Simulation summary

Compound; Symmetry; Functional; Remark; Formation energy from the elements [eV atom⁻¹]
cubic AuCoGeMn; F-43m; MACE-MPA-0 (machine-learned potential); -; 0.11
SnAs2Se2Te2; I-4m2; PET-OMat-S (machine-learned potential); -; 0.03
orthorhombic As3CsMg2Pb2; Pmmm; revTPSS; doubtful: it includes the strain energy of another functional's geometry; -0.28
MgIrF6; R-3; PBEsol; -; -2.22